{"formula": "CrN32Ta15Zn8", "sg": "No. 1", "case": "(001) surface", "xc": "r2SCAN", "surface energy γ [J/m2]": 1.47}
{"formula": "Ta2V3Os", "sg": "P63/mmc", "case": "(10-12) surface", "xc": "r2SCAN", "surface energy γ [J/m2]": 3.36}
{"formula": "CTaV2", "sg": "No. 63", "case": "(010) surface", "xc": "r2SCAN", "surface energy γ [J/m2]": 2.82}
{"formula": "NbMn2", "sg": "P63/mmc", "case": "(11-22) surface", "xc": "r2SCAN", "surface energy γ [J/m2]": 2.28}